crystal	space group	functional	remark	reciprocal of the direction-averaged inverse hole effective mass [m_0]
Li2Cd2BrCl5	P1	DFT (r2SCAN)	doubtful	2.291